Calculated properties

## amorphous Al₂O₃ surface bearing 7.2 OH groups per nm², reaction [C2F3O2]* + Mo(CO)6 → [C2F3O2]Mo(CO)5* + CO at a full inhibitor layer of CF3COOH (bound by CF3COOH + OH* → C2O2F3* + H2O; 3.6 per nm²), less one molecule per cell,, lateral cell area 1.11 nm², under 10 Pa of gas
transition-state theory on r2SCAN+rVV10 results
remark: not checked against measurements; one patch of a glass that a learned potential made; the slab has a lower form; with estimated vibrations
log10 of the net rate per site in s⁻¹, ignoring competing reactions (150 °C): -6.8
log10 of the net rate per site in s⁻¹, ignoring competing reactions (250 °C): -5.4
log10 of the net rate per site in s⁻¹, ignoring competing reactions (350 °C): -4.5

## bare Ru(0001) surface, reaction Hf(NMe2)4 → C8H23HfN4* + H* (by C-H scission; Hf(NMe2)4 = tetrakis(dimethylamido)hafnium) at a full inhibitor layer of methanethiol (bound by MeSH → CH3S* + ½ H2; 6.3 per nm²), lateral cell area 1.57 nm², under 10 Pa of gas
transition-state theory on optB88-vdW//r2SCAN+rVV10 results
remark: not checked against measurements; assumes that the H is carried off; with estimated vibrations
log10 of the net rate per site in s⁻¹, ignoring competing reactions (150 °C): -20.1
log10 of the net rate per site in s⁻¹, ignoring competing reactions (250 °C): -17.6
log10 of the net rate per site in s⁻¹, ignoring competing reactions (350 °C): -15.8

## SiOCH model surface of methylated a-SiO₂ (2.8 Si-CH₃/nm², 1.4 OH/nm²), reaction tBuCOOH → C5H10O2(CH3)* (in which the surface's Si-C bond parts, with what it took from the surface in brackets; tBuCOOH = pivalic acid), lateral cell area 1.45 nm², under 10 Pa of gas
transition-state theory on optB88-vdW//r2SCAN+rVV10 results
remark: r2SCAN+rVV10 missed its lab check on sticking probabilities; one patch of a glass that a learned potential made; the slab may have a lower form; with estimated vibrations
log10 of the net rate per site in s⁻¹, ignoring competing reactions (150 °C): -30.2
log10 of the net rate per site in s⁻¹, ignoring competing reactions (250 °C): -24.7
log10 of the net rate per site in s⁻¹, ignoring competing reactions (350 °C): -21.0
log10 of the net rate per site in s⁻¹, ignoring competing reactions (450 °C): -18.3

## bare W(110) surface, reaction HfI4 → HfI4* (between the inhibitors) at a full inhibitor layer of pyridine (bound by pyridine → C5H4N* + ½ H2; 4.7 per nm²), less one molecule per cell,, lateral cell area 1.48 nm², under 10 Pa of gas
transition-state theory on rev-vdW-DF2//r2SCAN+rVV10 results
remark: not checked against measurements; from a constrained structure, not a true saddle; the inhibitors move aside, over an unknown barrier; the top may be a constrained point on the way into the layer; with estimated vibrations
log10 of the net rate per site in s⁻¹, ignoring competing reactions (150 °C): 4.0
log10 of the net rate per site in s⁻¹, ignoring competing reactions (250 °C): 3.0
log10 of the net rate per site in s⁻¹, ignoring competing reactions (350 °C): 0.3

## amorphous Si₃N₄ surface with 4.3 NH₂ nm⁻² and 4.3 NH nm⁻², reaction [C2H3O2]* + WF6 → F* + [C2H3O2]WF5 at a full inhibitor layer of acetic acid (bound by AcOH + NH2* → C2H3O2* + NH3; 4.3 per nm²), less one molecule per cell,, lateral cell area 1.16 nm², under 10 Pa of gas
transition-state theory on r2SCAN+rVV10 results
remark: not checked against measurements; a higher saddle may lie on the way; an unconfirmed saddle; its edge-sharing tetrahedra may be unusually reactive; one patch of a glass that a learned potential made; the by-product is still bonded; the slab has a lower form; with estimated vibrations
log10 of the net rate per site in s⁻¹, ignoring competing reactions (250 °C): -8.6
log10 of the net rate per site in s⁻¹, ignoring competing reactions (400 °C): -6.7
log10 of the net rate per site in s⁻¹, ignoring competing reactions (550 °C): -5.5

## amorphous HfO2 with 6.7 OH per nm², reaction Hf(NMe2)4 → HfC8H24N4(H)* (in which the surface's O-H bond parts, with what it took from the surface in brackets; Hf(NMe2)4 = tetrakis(dimethylamido)hafnium) at a full inhibitor layer of 1,2,4-triazole (bound by triazole + OH* → C2H2N3* + H2O; 4.2 per nm²), less one molecule per cell,, 1.19 nm² cell, gas at 10 Pa
transition-state theory on r2SCAN+rVV10 results
remark: not checked against measurements; one patch of a glass that a learned potential made; other bonds change too; the product can fall back, so it assumes a further step that takes 1 s; with estimated vibrations
log10 of the net rate per site in s⁻¹, ignoring competing reactions (150 °C): 1.0
log10 of the net rate per site in s⁻¹, ignoring competing reactions (250 °C): -3.2
log10 of the net rate per site in s⁻¹, ignoring competing reactions (350 °C): -6.0